First-principles data

hexagonal antiperovskite LiBa₃N
functional: r2SCAN+rVV10
density of states N(E) averaged over approximately E_F ± 0.4 eV: 0.753 states/eV per atom

In4S4TeSe (P1)
functional: PET-OMat-S (machine-learned potential)
formation energy: -0.43 eV atom⁻¹

rhombohedral Si₅CGe₄ (#160)
functional: DFT (PBEsol)
density of states N(E) averaged over approximately E_F ± 0.2 eV: 0.091 states/eV per atom

orthorhombic Nb₂MoSi₆ (#21), neutral Mo-site vacancy, 36-atom cell
functional: r2SCAN meta-GGA
density of states N(E) averaged over approximately E_F ± 0.4 eV: 0.314 states/eV per atom

tetragonal Sc₂S₂Se (#119), (1 0 0)-oriented surface, 5.7 Å film
functional: DFT (PBEsol)
electron affinity (EA): 5.31 eV

InGa6AlN8 (Cm), neutral Al-on-Ga antisite (site 6 of 6), 32-atom cell
functional: PBE0@PBE
calculated maximum gap around the Fermi energy: 3.247 eV
calculated energy separation between the highest filled and lowest empty states: 3.247 eV

trigonal Si₂CGe (#156), (112̄0)-oriented surface, 8.5 Å film
functional: DFT (PBEsol)
mean nearest-neighbour distance: 2.069 Å
film thickness (nucleus to nucleus): 8.656 Å
minimum nearest-neighbour distance: 1.786 Å

D022 titanium trialuminide (#139), (1 0 0)-oriented surface, 9.6 Å film
functional: DFT (PBE)
E_surf: 1.81 J/m²

trigonal HfPtSe₄ (#164)
functional: DFT (PBE)
density of states N(E) averaged over approximately E_F ± 0.4 eV: 0.127 states/eV per atom

orthorhombic MgZnF₄ (#65), (1 0 0)-oriented surface, 16.8 Å film
functional: DFT (PBE)
electron affinity (EA): 4.63 eV

gamma-platinum dibismuthide, neutral Bi-site vacancy (site 1 of 3), 27-atom cell, Pt-rich
functional: DFT (PBE)
defect formation enthalpy ΔH_f: 0.70 eV

trigonal MoSi₃C₄ (#156), (112̄0)-oriented surface, 6.2 Å film
functional: r2SCAN meta-GGA
electron affinity (EA): 4.50 eV

NaCl-type yttrium monobismuthide, (0 0 1)-oriented surface, 12.5 Å film
functional: r2SCAN meta-GGA
remark: doubtful: it includes the strain energy of another functional's geometry
E_surf: 0.51 J/m²

rhombohedral Ti₂NP (#166), (112̄0)-oriented surface, 4.8 Å film
functional: DFT (PBE)
density of states N(E) averaged over approximately E_F ± 0.2 eV: 0.531 states/eV per atom

hexagonal ZrMoS₄ (#187), substitutional As on the S site (next to 3 Zr), 25% As
functional: PBE+D3(BJ)
density of states N(E) averaged over approximately E_F ± 0.4 eV: 0.285 states/eV per atom

cubic In₄SbP₃ (#215)
functional: DFT (PBEsol)
enthalpy of mixing ΔH_mix from the F4̄3m end members InP and InSb: 41.50 meV atom⁻¹

hexagonal ReSTe (#186), two-dimensional crystal, 2 layers
functional: PBE+rVV10L
calculated VBM–CBM gap: 0.00 eV

Al3As2Sb (P3m1), (11-20) surface, 8.3 Å film
functional: HSE06@PBE
IP: 5.44 eV

Zr3PtSeS7, sheet
functional: r2SCAN meta-GGA
electron affinity (EA): 5.50 eV

B2 MgAu (#221), (1 1 0)-oriented surface, 4.7 Å film
functional: PET-MAD-S 1.6 (machine-learned potential)
E_surf: 0.97 J/m²

rock salt titanium(III) nitride (#225), (1 1 0)-oriented surface, 10.4 Å film
functional: DFT (PBE)
work function Φ: 3.15 eV
expt.: TiN (Fm-3m): work function = 4.5 eV (approximate value)

rhombohedral ScInO₃ (#161), substitutional Ga on the In site, 1 in 8
functional: SCAN
calculated maximum gap around the Fermi energy: 3.485 eV
calculated energy separation between the highest filled and lowest empty states: 3.485 eV

monoclinic In₄Ga₃As₇ (#8), neutral In-site vacancy (site 3 of 4), 42-atom cell
functional: HSEsol
remark: doubtful: the moment doesn't fit the electron count, so bands are partly filled on this k-mesh
calculated energy separation between the highest filled and lowest empty states: 0.000 eV
cell spin magnetic moment: 1.415 μ_B
maximum spin magnetic moment on a single atom: 0.139 μ_B

monoclinic Ge₂BiSbTeSe₄ (#8)
functional: MACE-MPA-0 (machine-learned potential)
formation energy: -0.22 eV atom⁻¹

orthorhombic Cu₂MnSn (#40), (1 0 0)-oriented surface, 4.3 Å film
functional: DFT (PBEsol)
remark: not the ground state
E_surf: 1.14 J/m²

Mn3Ir (P63/mmc), (0001) surface, 4.0 Å film
functional: DFT-LDA
remark: doubtful
mean nearest-neighbour distance: 2.302 Å
film thickness (nucleus to nucleus): 1.944 Å
minimum nearest-neighbour distance: 2.267 Å

monoclinic SnGe₃Si₂N₈ (#6), substitutional In on the Si site (site 1 of 2), 1 in 4
functional: rSCAN
remark: doubtful
cell spin magnetic moment: 0.996 μ_B

tetragonal ZrCoNiSi₂ (#119)
functional: DFT (PBEsol)
length of lattice vector a: 3.710 Å
c: 9.666 Å

MoTeSe (C2/m)
functional: HSE06@PBE
calculated min. direct gap: 1.456 eV

hexagonal HfTaN₂ (#187), (112̄0)-oriented surface, 6.0 Å film
functional: r2SCAN meta-GGA
work function Φ: 4.16 eV

Nb2W3Mo2 (C2/m), (001) surface, 14.0 Å film
functional: DFT-LDA
mean nearest-neighbour distance: 2.637 Å
film thickness (nucleus to nucleus): 12.60 Å
minimum nearest-neighbour distance: 2.496 Å

CrSi2 (P6422), (0001) surface, 10.5 Å film
functional: rSCAN
work function Φ: 4.26 eV
expt.: CrSi2 (P6222): work function = 3.78 eV